Calculated properties

According to revPBE, PbSiGe2 (P-4m2) has an average DOS within approximately ±0.2 eV of the Fermi level of 0.102 states/eV per atom.
At the DFT (PBEsol) level, ZnS (Fm-3m) (at 12 GPa) (remark: doubtful) shows an average DOS within approximately ±0.2 eV of the Fermi level of 0.133 states/eV per atom.
According to DFT (PBEsol), a sheet of FeGa2S4 (+2.25% biaxial strain in its plane) has an average DOS within approximately ±0.2 eV of the Fermi level of 0.570 states/eV per atom, a spin polarization near EF of -59.27 %, a largest local magnetic moment (spin contribution) of 3.253 μB and an avg. in-plane σ2D (tension > 0) of 3.194 N/m.
At the AM05 level, ordered FeSe0.25Te0.75 (P-6m2) shows an average DOS within approximately ±0.2 eV of the Fermi level of 0.972 states/eV per atom, a spin polarization near EF of -26.74 % and a largest local magnetic moment (spin contribution) of 1.921 μB.
At the DFT (PBEsol) level, MoCo3GeSi3 (R3) (at 2 GPa) shows an average DOS within approximately ±0.2 eV of the Fermi level of 0.736 states/eV per atom.
According to rSCAN, A15 Nb3Si (Pm-3n) has an average DOS within approximately ±0.2 eV of the Fermi level of 1.206 states/eV per atom.
At the r2SCAN meta-GGA level, Co2NiSi6 (Immm) shows an average DOS within approximately ±0.2 eV of the Fermi level of 0.207 states/eV per atom.
According to DFT (PBE), SnV3Nb3Ge (Pmm2) (-1.6% uniaxial strain along [010]) has an average DOS within approximately ±0.2 eV of the Fermi level of 1.332 states/eV per atom, a strain energy per atom of 2.144 meV/atom and a uniaxial tensile stress (negative in compression) of -2.760 GPa.